DFT results

The etch step (*O)3Si(OCH3) + H2O(g) → (*O)3Si(OH) + CH3OH(g) (H2O replacing OCH3) on hydroxylated α-cristobalite SiO<sub>2</sub>(101) (4.9 OH/nm², single silanols) (lateral cell size: 1.63 nm²) was studied in r2SCAN+rVV10 (remark: charges from the smooth valence density), where its Bader effective charge of the reacting Si atom at the reaction's saddle point equals 3.25 e and its Bader effective charge of the reacting H atom at the reaction's saddle point equals 0.66 e.
Within r2SCAN+rVV10, the reaction [C2H2N3]* + HfCl4 → Cl* + [C2H2N3]HfCl3 at a full inhibitor layer of 1,2,4-triazole (bound by triazole + NH2* → C2H2N3* + NH3; 3.4 per nm²) on amorphous Si3N4 with 4.3 NH2 and 4.3 NH per nm² (1.16 nm² cell) (remark: one patch of a glass that a learned potential made; the slab has a lower form) is found to have an atoms-in-molecules (AIM) charge of the reacting Si atom at the transition state of 3.04 e, an atoms-in-molecules (AIM) charge of the reacting N atom at the transition state of -0.95 e, an atoms-in-molecules (AIM) charge of the reacting Hf atom at the transition state of 2.47 e and an atoms-in-molecules (AIM) charge of the reacting Cl atom at the transition state of -0.71 e.